Within PET-OMAD-S+D3(BJ) (machine-learned potential), rhombohedral InGa5BAs7 in R3m, No. 160 (remark: without LO-TO splitting) is found to have an ω_max(Γ) of 627 cm^-1.
trigonal LaY2NC2 in P-3m1, No. 164 ((0001) in-plane biaxial strain of -2%) was studied in AM05, where its V/N equals 16 Å³/atom.
Within DFT-r2SCAN, tetragonal Ca2ScAg3 in P4/mmm, No. 123 is found to have a V/N of 23 Å³/atom.
Within DFT-r2SCAN, orthorhombic Al5P4As in Imm2, No. 44 is found to have a formation energy from the elements of -0.7 eV/atom.
B2PSb in R3m (+1.5% biaxial strain in the (0001) plane) was studied in DFT-r2SCAN, where its unit-cell edge length a equals 3.521 Å, its lattice constant c equals 17.02 Å, its calculated density equals 4.753 g/cm3, its ⟨dNN⟩ equals 2.047 Å, its smallest first-neighbour distance of phosphorus equals 1.933 Å and its d_max from P to its first coordination shell equals 2.121 Å.
Within DFT-PBEsol, tetragonal LiZnSbO4 in I-4, No. 82 is found to have an elastic stiffness c33 of 96.24 GPa, an elastic stiffness c44 of 33.61 GPa and a Voigt-Reuss-Hill Poisson ratio ν_VRH of 0.360.
Within DFT-HSE06, trigonal CaInSnH in P3m1, No. 156 is found to have a calculated density of 4.932 g/cm3, a ⟨dNN⟩ of 2.310 Å, a unit-cell edge length a of 4.585 Å, a lattice constant c of 5.079 Å and an average Sn-site bond length (3 nearest neighbors) of 2.792 Å.
orthorhombic LaAg in Cmcm, No. 63 was studied in BEEF-vdW (remark: without LO-TO splitting), where its ω_max(Γ) equals 118 cm^-1.